Simulation summary

At the SevenNet-0 (machine-learned potential) level, HfZr3O2 (C2/m) (remark: doubtful: it relaxed to a cell whose proportions differ from the given one's by over 8%) shows a compression modulus of 127 GPa.
According to DFT-HSE06, RbIn4I5 (I4/m) (+1.5% biaxial strain in the (001) plane) has an a of 11.43 Å, a c-axis lattice parameter of 7.100 Å, a volumetric mass density of 4.223 g/cm3, a mean nearest-neighbor separation of 3.502 Å, a distance from rubidium to the closest atom in its first coordination shell of 3.550 Å and a distance from rubidium to the furthest atom in its first coordination sphere of 3.734 Å.
According to DFT-PBEsol, CN2VW2 (C2, No. 5) has a DOS near EF (about ±0.2 eV) of 0.345 states/eV per atom, a G_VRH of 270.7 GPa, an E_Hill of 660.9 GPa, a polycrystalline Poisson's ratio ν (Hill average) of 0.221, a polycrystalline longitudinal elastic wave velocity vl of 7.554 km/s and a vt (polycrystal) of 4.523 km/s.
According to DFT (LDA), Nb6VZn (I4/mmm, No. 139) has a DOS near EF (about ±0.2 eV) of 1.232 states/eV per atom.
According to DFT-r2SCAN, Sc4HfTiIn6 (I4/mmm) has a spin polarization near the Fermi level of 16.84 %.
According to PET-OMat-S (machine-learned potential), CdMg2O4Zn (R-3m, No. 166) (pressurized to 10 GPa) has an average κL at room temperature of 9.353 W/(m·K), a κL (⊥ c, 300 K) of 10.92 W/(m·K), a lattice thermal conductivity κL along c at room temperature of 6.222 W/(m·K) and a direction-averaged lattice contribution to the thermal conductivity at room temperature with every element isotopically pure of 9.620 W/(m·K).
At the ωB97X level, Br3CsPb (R-3c, No. 167) ((0001) in-plane biaxial strain of +1.5%) shows a calculated bandgap energy of 6.64 eV.
At the DFT-PBEsol level, Pt2ScZn3 (P6/mmm, No. 191) shows an E_form of -0.66 eV atom⁻¹.
At the r²SCAN+rVV10 level, Ga3MnRu4 (R-3m, No. 166) (remark: not the ground state) shows an E_form of -0.35 eV atom⁻¹.
At the WC level, GeNb2Ni2Si (P4mm, No. 99) (remark: doubtful: it includes the strain energy of another functional's geometry) shows an E_form of -0.62 eV atom⁻¹.
According to DFT-HSE06, Al3AsSb2 (P3m1) has a calculated minimum vertical band gap of 1.102 eV.
According to OFR2, AgAlY (P6_3/mmc, No. 194) has a DOS near EF (about ±0.2 eV) of 0.561 states/eV per atom.